Computed values

compound	space group	theory	remark	lowest Γ-point phonon frequency excluding acoustic modes (imaginary reported as negative) [cm^-1]
AgCu7	R-3m, No. 166	EAM (force field)	-	31.04
S3Se5Sn4	Pm, No. 6	PET-MAD-S 1.6+D3(BJ) (machine-learned potential)	-	24.06
Ge3Nb4	I4/mmm, No. 139	PET-OMat-S (machine-learned potential)	-	82.49
BCFeZr	P4/nmm, No. 129	MACE-MPA-0 (machine-learned potential)	not the ground state	102.8